Simulation summary

r2SCAN+rVV10 with HSE06 band edges run on K(100) [Im-3m]/MgO(100) [Fm-3m] interface (remark: this method failed a lab check: a barrier's change between two metals on one substrate) finished: electron barrier = 2.22 eV, hole barrier = 4.48 eV
r2SCAN+rVV10 with HSE06 band edges run on VSe2/ML phosphorene junction (remark: this method failed a lab check: a barrier's change between two contacts, against spectra) finished: electron barrier = 1.18 eV, hole barrier = 0.336 eV